First-principles data

Task: estimate the r2SCAN result for cubic yttrium sesquicarbide (#220) (-1% strain applied along the [110] axis) (remark: doubtful: the cells may differ in a second way, such as a distortion that only some of them made, so their differences needn't come from the stated change).
Answer: smallest first-neighbour distance of yttrium 2.469 Å